Calculated properties

We ran PBEsol + spin-orbit coupling on YPtIn (P6̄2m, No. 189) and found that its temperature coefficient of resistance (TCR) at 300 K is 0.35 % per K, its electrical resistivity at 77 K is 9.4 μΩ·cm, its 8 nm wire resistivity at 300 K along the best of three axes is 34 μΩ·cm, its current-weighted electron mean free path at 300 K is 4.8 nm, its Drude scattering time τ at 300 K is 8.8 fs and its κel at 300 K from the Wiedemann–Franz relation is 15 W/m-K. When La₂CuSb₄ (P4̄m2, No. 115) is calculated with r2SCAN meta-GGA, the temperature coefficient of resistance (TCR) at 300 K is 0.34 % per K, the electrical resistivity at 77 K is 5.8 μΩ·cm, the 8 nm wire resistivity at 300 K along the best of three axes is 35 μΩ·cm, the current-weighted electron mean free path at 300 K is 7.9 nm, the Drude scattering time τ at 300 K is 8.5 fs and the κel at 300 K from the Wiedemann–Franz relation is 27 W/m-K. When W (Im3̄m, No. 229) is calculated with PBEsol + spin-orbit coupling, the temperature coefficient of resistance (TCR) at 300 K is 0.37 % per K, the electrical resistivity at 77 K is 0.72 μΩ·cm, the 8 nm wire resistivity at 300 K along the best of three axes is 18 μΩ·cm, the current-weighted electron mean free path at 300 K is 19 nm, the Drude scattering time τ at 300 K is 18 fs and the κel at 300 K from the Wiedemann–Franz relation is 140 W/m-K. When Nb6AlTe (Pm-3) is calculated with PBEsol + spin-orbit coupling, the temperature coefficient of resistance (TCR) at 300 K is 0.37 % per K, the electrical resistivity at 77 K is 24 μΩ·cm, the 8 nm wire resistivity at 300 K along the best of three axes is 190 μΩ·cm, the current-weighted electron mean free path at 300 K is 1.1 nm, the Drude scattering time τ at 300 K is 3.6 fs and the κel at 300 K from the Wiedemann–Franz relation is 4.3 W/m-K. When Ti₂C (Fd3̄m, No. 227) is calculated with r2SCAN meta-GGA, the temperature coefficient of resistance (TCR) at 300 K is 0.45 % per K, the electrical resistivity at 77 K is 1.9 μΩ·cm, the 8 nm wire resistivity at 300 K along the best of three axes is 48 μΩ·cm, the current-weighted electron mean free path at 300 K is 9.5 nm, the Drude scattering time τ at 300 K is 24 fs and the κel at 300 K from the Wiedemann–Franz relation is 27 W/m-K. We ran r2SCAN meta-GGA on Ni2Si (Pnma) and found that its temperature coefficient of resistance (TCR) at 300 K is 0.38 % per K, its electrical resistivity at 77 K is 2.5 μΩ·cm, its 8 nm wire resistivity at 300 K along the best of three axes is 29 μΩ·cm, its current-weighted electron mean free path at 300 K is 7.3 nm, its Drude scattering time τ at 300 K is 14 fs and its κel at 300 K from the Wiedemann–Franz relation is 40 W/m-K. When Hf₂Ga (I4/mcm, No. 140) is calculated with r2SCAN meta-GGA, the temperature coefficient of resistance (TCR) at 300 K is 0.35 % per K, the electrical resistivity at 77 K is 7.0 μΩ·cm, the 8 nm wire resistivity at 300 K along the best of three axes is 27 μΩ·cm, the current-weighted electron mean free path at 300 K is 3.4 nm, the Drude scattering time τ at 300 K is 7.5 fs and the κel at 300 K from the Wiedemann–Franz relation is 20 W/m-K. We ran PBEsol + spin-orbit coupling on NiIr₂ (Immm, No. 71) and found that its temperature coefficient of resistance (TCR) at 300 K is 0.37 % per K, its electrical resistivity at 77 K is 1.8 μΩ·cm, its 8 nm wire resistivity at 300 K along the best of three axes is 16 μΩ·cm, its current-weighted electron mean free path at 300 K is 5.4 nm, its Drude scattering time τ at 300 K is 12 fs and its κel at 300 K from the Wiedemann–Franz relation is 59 W/m-K.